Simulation summary

the second intermediate in the aqueous cleavage of the Ge-Ge bond of Ge(OH)3-GeH3 (a cluster model of germanium) by acid hydrolysis with H3O⁺, 3 further explicit waters, etchant at 1 mol/L, associative path; at this point: with the bond broken and a new group on the center; B3LYP-D4/C-PCM; internuclear distance of the scissile Ge–Ge bond to the leaving group: 4.236 Å
the first transition state in the aqueous cleavage of the Ge-Ge bond of GeH2(GeH3)-GeH3 (a cluster model of germanium) by water, 4 further explicit waters, in pure water, direct path with no adduct; at this point: Ge-O forms, Ge-Ge breaks and 2 H transfers; B3LYP-D4/C-PCM; internuclear distance of the scissile Ge–Ge bond to the leaving group: 3.054 Å; magnitude of the imaginary vibrational frequency: 60 cm-1; Ge-O distance (forming bond): 1.950 Å; angle of the bond being formed to the leaving-group bond: 175 °
the first transition state in the aqueous cleavage of the Ge-Ge bond of Ge(OH)3-GeH3 (a cluster model of germanium) by NH2O⁻, 3 further explicit waters, etchant at 1 mol/L, associative path; at this point: Ge-O forms; B3LYP-D4/C-PCM; internuclear distance of the scissile Ge–Ge bond to the leaving group: 2.431 Å; magnitude of the imaginary vibrational frequency: 58 cm-1; Ge-O distance (forming bond): 2.820 Å; angle of the bond being formed to the leaving-group bond: 79 °
fourth transition state in the aqueous cleavage of the Ge-Ge bond of Ge(OH)-Ge at a corner of a ten-atom cage cut from germanium and capped with H, as on a (111) face (a cluster model of germanium) by HF2⁻, 3 further explicit waters, etchant at 1 mol/L, associative path; at this point: H transfer; B3LYP-D4/C-PCM; internuclear distance of the scissile Ge–Ge bond to the leaving group: 4.205 Å; magnitude of the imaginary vibrational frequency: 895 cm-1
intermediate in the aqueous cleavage of the Ge-Ge bond of Ge(OH)-Ge at a corner of a ten-atom cage cut from germanium and capped with H, as on a (111) face (a cluster model of germanium) by F⁻, 3 further explicit waters, etchant at 1 mol/L, direct path with no adduct; at this point: with the bond broken and a new group on the center; B3LYP-D4/C-PCM; internuclear distance of the scissile Ge–Ge bond to the leaving group: 4.045 Å; new Ge–F bond length: 1.851 Å; bond angle between the newly attached and departing groups: 177 °
the second transition state in the aqueous oxidation of the Ge-Ge bond of Ge(OH)3-GeH3 (a cluster model of germanium) by H2O2 with HF, 3 further explicit waters, etchant at 1 mol/L, its parts already together, multistep oxidation; at this point: Ge-O forms, O-O breaks and 3 H transfers; B3LYP-D4/C-PCM; internuclear distance of the scissile Ge–Ge bond to the leaving group: 3.302 Å; magnitude of the imaginary vibrational frequency: 489 cm-1; Ge-O distance (forming bond): 2.322 Å; angle of the bond being formed to the leaving-group bond: 34 °
first transition state in the aqueous oxidation of the Ge-Ge bond of Ge(OH)2F-GeH3 (a cluster model of germanium) by peracetic acid, 3 further explicit waters, etchant at 1 mol/L, multistep oxidation; at this point: Ge-O forms and 2 H transfers; B3LYP-D4/C-PCM; internuclear distance of the scissile Ge–Ge bond to the leaving group: 2.438 Å; magnitude of the imaginary vibrational frequency: 271 cm-1; Ge-O distance (forming bond): 2.282 Å; angle of the bond being formed to the leaving-group bond: 82 °
the transition state in the aqueous oxidation of the Ge-Ge bond of GeH(GeH3)(SiH3)-GeH3 (a cluster model of SiGe) by peracetic acid, 3 further explicit waters, etchant at 1 mol/L, one-step oxidation; at this point: 2 Ge-O bonds form, Ge-Ge breaks, O-O breaks and H transfer; B3LYP-D4/C-PCM; internuclear distance of the scissile Ge–Ge bond to the leaving group: 2.586 Å; magnitude of the imaginary vibrational frequency: 499 cm-1; Ge-O distance (forming bond): 2.391 Å; angle of the bond being formed to the leaving-group bond: 59 °